DFT results

According to ωB97M-V//ωB97X-D3(BJ), gaseous IrF⁺ (cation of: iridium monofluoride) has a ground-state spin multiplicity of 4.